First-principles data

Q: What does r2SCAN+rVV10 give for the (311) face of cubic Laves phase PrOs₂?
A: The work function is 3.54 eV.

Q: What does r2SCAN+rVV10 give for La2 S3 (Pnma)?
A: The formation energy per atom is -2.54 eV per atom.
As measured, it has a formation enthalpy of -1287 kJ/mol (orthorhombic).

Task: estimate the HSEsol result for Hf2 La1 N10 Ta2 Y3 (P1).
Answer: formation energy per atom -1.70 eV per atom

Q: What does r2SCAN give for the (110) surface of MnAlSi (P4/nmm)?
A: The surface energy is 1.63 J m⁻².

Task: estimate the r2SCAN+U result for Ni2 O4 Ti1 (Fd3̄m).
Answer: mass per unit volume 5.23 g/cm³

Task: estimate the r2SCAN result for the (101̄2) face of O6 Sc2 W1 (P321).
Answer: surface energy 1.16 J m⁻²

Task: estimate the r2SCAN+rVV10, with faces that a learned potential relaxed and DFT didn't result for In2 Mg1 Sb4 Sn1 (I4̄2m).
Answer: energy of formation of a 5 nm nanocrystal based on surface slabs optimised with an ML potential instead of DFT -0.021 eV per atom

Task: estimate the r2SCAN result for Ag1 O1 P1 Th1 (P4/nmm).
Answer: incompressibility 127 GPa

Task: estimate the derived from the study of a defect (r2SCAN, against HSE06's band edges), and from the study of self-trapping (r2SCAN, with the carrier's self-interaction removed) result for ErBO3 (C2/c).
Answer: reaction energy for replacement of a hole by a proton -1.07 eV

Task: estimate the r2SCAN result for MnIrB (Cmcm).
Answer: formation energy per atom -0.28 eV per atom

Q: What does G0W0 from r2SCAN (with r2SCAN's spin-orbit coupling added) give for Na2CdO2 (C2/c)?
A: The smallest direct bandgap in single-shot GW (G₀W₀) with spin–orbit effects is 2.84 eV and the calculated minimum direct gap minus fundamental gap from G0W0 with spin-orbit coupling is 0.00 eV.

Q: What does r2SCAN give for Ru2 Si2 Sm1 (P2₁/m)?
A: The incompressibility is 165 GPa.

Task: estimate the the study of adsorption in HSE06+D4 (starting from r2SCAN's structures) result for the (100) face of Lu2 Mn1 Mo2 O12 (Pbcn) (slab: large).
Answer: F adsorption energy (HSE06+D4) 1.71 eV

Task: estimate the r2SCAN result for Co9 Ge1 (Cmmm).
Answer: formation energy per atom 0.02 eV per atom

Task: estimate the r2SCAN result for Al1 Hf1 Ni1 (P6̄2m).
Answer: magnetization M 0.00 Bohr magnetons per atom

Q: What does r2SCAN give for Ag1 Mg5 (P6̄m2)?
A: The rigidity modulus is 33 GPa and the Young's modulus (Y) is 79 GPa.

Task: estimate the r2SCAN result for a neutral gallium vacancy defect in Ga1 In1 N4 Sn1 Zn1 (I4̄) (remark: unsure).
Answer: total magnetic moment change ΔM upon vacancy formation 0.00 Bohr magnetons

Task: estimate the HSE06 result for Mg2 Mn3 O8 (P4₃32).
Answer: calculated band gap Eg 3.69 eV

Q: What does r2SCAN+rVV10 give for B6 Mo1 O12 (R3̄)?
A: The incompressibility is 20 GPa.

Task: estimate the r2SCAN result for Sr4Ca2Mn2TiGe3O18 (P-3).
Answer: calculated band gap Eg 2.09 eV

Q: What does r2SCAN give for the (101) face of Co2 Sc1 Si2 Ti1 (P2₁/m) (remark: on (101), next to Co, Si and Ti)?
A: The energy of dissociatively adsorbed N₂ with adjacent fragments, using the r²SCAN functional is -1.44 eV.

Task: estimate the HSE06+D3 result for GeSi9 (R-3m).
Answer: formation energy per atom 0.01 eV per atom

Task: estimate the r2SCAN+rVV10, with faces that a learned potential relaxed and DFT didn't result for Bi6 Cl5 Cu1 S19 Zr6 (P2₁/m) (face: (2 3 0)).
Answer: energy of formation of a 5 nm nanocrystal based on surface slabs optimised with an ML potential instead of DFT -1.139 eV per atom

Q: What does r2SCAN give for AcZr2N3 (Immm)?
A: The incompressibility is 178 GPa.

Task: estimate the HSE06 result for SrSnF6 (P-31c).
Answer: calculated smallest direct band-gap energy Eg,dir 7.81 eV

Task: estimate the HSE06 result for Cr1 O8 Si1 Te1 (P2₁/c).
Answer: calculated smallest direct band-gap energy Eg,dir 3.70 eV and bandgap calculated with spin–orbit coupling (SOC) 3.63 eV

Task: estimate the r2SCAN result for LaYTiO5 (P21/m).
Answer: volume per atom 14.4 Å^3/atom

Task: estimate the HSE06 result for La1 O3 Y1 (Cm).
Answer: calculated band gap Eg 5.13 eV

Q: What does r2SCAN+rVV10 give for Bi2 Ga4 O9 (Pbam)?
A: The formation energy per atom is -1.90 eV per atom.

Q: What does DD-r2SCANH with spin-orbit coupling give for ordered Cd₀.₂₅Zn₀.₇₅GaSbTe (Cm)?
A: The calculated band gap Eg is 1.21 eV.

Q: What does revTPSS give for B1 Hf1 Pb1 (P3̄m1)?
A: The formation energy per atom is -0.53 eV per atom.

Task: estimate the a fit to the RPA's screening (on r2SCAN's bands) result for O12 Sn1 V4 (P1̄).
Answer: range-separation parameter μ 1.35 Å⁻¹